Calculated properties

DFT (r2SCAN) predicts that Al$_3$TiSc$_{12}$ (space group P4/mmm) has an energy of formation of -0.16 eV/atom. DFT (r2SCAN) gives Au$_5$PdMg$_2$ (space group Pbam) a permittivity at 633 nm (ε1) of -11 and a permittivity at 633 nm (ε2) of 11. DFT (r2SCAN) gives Al$_8$WHf$_3$ (space group R3m) a states at Fermi level with spin-orbit coupling of 0.40 per eV per atom and a cohesive energy with spin-orbit coupling of 4.87 eV/atom. DFT (r2SCAN) predicts that AlCuZr (space group Imm2) has a volume of 16.8 Å³/atom.